## chalcopyrite CdGeP2, +2.4% biaxial (110) strain at constant perpendicular cell length
r²SCAN results
photon energy at which the absorption coefficient reaches 10 μm⁻¹: 1.907 eV
reflectance at 589 nm: 42.38 %
index of refraction n for 589 nm light: 4.378
extinction coefficient k at 589 nm: 1.212
index of refraction n for 193 nm light: 1.463
extinction coefficient k at 193 nm: 2.371
experiment: unstrained CdGeP2 (chalcopyrite, I-42d): refractive index 3.15 (at 10600 nm)